Calculated properties

Compound, Space group, Case, Functional, Remark, ΔE_sub [eV]
orthorhombic CsTe, "Pbam, No. 55", "point defect Bi(Te), site fraction 1/16", DFT (PBEsol), -, 1.10
monoclinic Ga3In3SeTe5, "Cm, No. 8", "point defect Pb(Ga) (site 2 of 3), site fraction 1/9", r2SCAN+rVV10, doubtful: it includes the strain energy of another functional's geometry, 1.17
hexagonal Sn2IrZr6, "P-62m, No. 189", "point defect Ga(Sn), site fraction 1/6", HSE06 hybrid DFT, -, 0.29
15R-SiC, -, "point defect Ru(Si) (site 2 of 5), site fraction 1/20", r2SCAN meta-GGA, -, 4.10
tetragonal TiPbO3, -, "point defect Cr(Ti), site fraction 1/8", HSE06 hybrid DFT, doubtful: it includes the strain energy of another functional's geometry, 4.75
orthorhombic Al3InPd4La2, "C222, No. 21", "point defect Fe(Al) (5-fold site), site fraction 1/9", r2SCAN meta-GGA, -, 1.94
Ga2SeS, Pmn21, "As substituting for Se (site 1 of 2), 1 in 8", r2SCAN+D3(BJ)-ATM, doubtful: it includes the strain energy of another functional's geometry, 1.74
monoclinic Pd3Pt2Y, "C2/m, No. 12", "point defect Zn(Pt) (next to 6 Pd and 6 Pt), site fraction 1/12", r2SCAN+SOC, doubtful: it includes the strain energy of another functional's geometry, -0.41
La2Pt4Ga3Si, C222, "Ge substituting for Ga (5-fold site), 1 in 9", optPBE-vdW, doubtful: it includes the strain energy of another functional's geometry, 0.08
rhombohedral VMgI4, "R-3m, No. 166", "point defect Sr(Mg), site fraction 1/4", r2SCAN+D3(BJ), -, -1.58
hexagonal TiBaO3, -, "point defect Ag(Ti) (site 1 of 2), site fraction 1/6", DFT (PBEsol), doubtful: the cell's symmetry or starting geometry may have kept it from a lower structure, 10.92
rhombohedral Ga4NiPd2Ca, "R-3m, No. 166", "point defect Pt(Pd), site fraction 1/8", r2SCAN meta-GGA, -, -0.31